First-principles data

With DFT (PBEsol), we obtain for the band of the Hf-Cl stretch of Cl bonded to Hf (2 modes per cell) at the reacting site after the step O-HfCl3* + MeNH2 → O-HfCl2(NHMe)* + HCl (earlier: HfCl4 binds at O-H and loses Cl as HCl) on (101) surface of α-cristobalite SiO2 with 4.9 Q³ silanols/nm² (cell area 1.6 nm²) (remark: not checked against measurements; another conformer than in r2SCAN+rVV10; the product may have lower forms; less sure, as it couples to atoms that were held) a per-cell infrared absorption intensity for light polarized normal to the surface of 30 km/mol.
With rev-vdW-DF2, we obtain for the band of the Ge-Si stretch of SiH bonded to two Cl and Ge (one mode per cell) at the reacting site after the step SiHCl3(g) → SiHCl2* + Cl* (at two bonded surface atoms (bare Ge and bare Ge)) on otherwise H-covered Si(110) (1.3 nm² cell) (remark: not checked against measurements; the product may have lower forms) a per-cell infrared absorption intensity for light polarized normal to the surface of 0.0 km/mol.